With r2SCAN meta-GGA, we obtain for orthorhombic PaNa3O4 [Fmmm] a K_0 of 73 GPa.